(1 0 0)-oriented ZnMg5O6 surface (C2/m, No. 12), 6.4 Å thick layer by LDA => ionization potential 5.32 eV
As (Cmce), sheet, 1 layer by r2SCAN+D3(BJ) => ionization potential 4.88 eV
Sc4InN5 (Immm), (010) surface, 9.0 Å film by r2SCAN+rVV10 => ionization potential 4.06 eV
WMoS4, sheet by optB88-vdW => ionization potential 5.84 eV
1T-SnSe2 (P-3m1), sheet, 1 layer by vdW-DF-cx => ionization potential 6.04 eV
(10-10)-oriented indium nitride surface, 12.3 Å thick layer by r2SCAN+rVV10 => ionization potential 5.28 eV
(1 0 0)-oriented SnZrSr2O6 surface (P4/mbm, No. 127), 5.8 Å thick layer by rev-vdW-DF2 => ionization potential 5.68 eV
BiSbTe2Se, nanosheet by PBE => ionization potential 5.36 eV
alpha-molybdenum ditelluride, nanosheet, 3 monolayers by rSCAN => ionization potential 4.98 eV; vs experimental value: MoTe2 (P63/mmc): ionisation energy = 4.9 eV ((0001) face, photoemission)
(11-20)-oriented ZnMgO2 surface (P3m1, No. 156), 8.2 Å thick layer by PBE => ionization potential 5.61 eV
MoSSe (P6_3mc, No. 186), nanosheet, 1 monolayer by PBE+D3(BJ) (remark: doubtful) => ionization potential 5.97 eV
(0 1 0)-oriented In2AlCu3O6 surface (C2/m, No. 12), 4.7 Å thick layer by PBEsol => ionization potential 4.28 eV
(0 1 0)-oriented Sn2Sb2Se5 surface (Cm, No. 8), 8.9 Å thick layer by PBE => ionization potential 4.65 eV
(10-10)-oriented CaMgO2 surface (R-3m, No. 166), 3.7 Å thick layer by PBE => ionization potential 3.98 eV
(11-20)-oriented In2CTe surface (R3m, No. 160), 8.0 Å thick layer by HSE06 => ionization potential 5.25 eV
InGa2P3 (P63mc), (10-10) surface, 6.8 Å film by AM05 => ionization potential 4.96 eV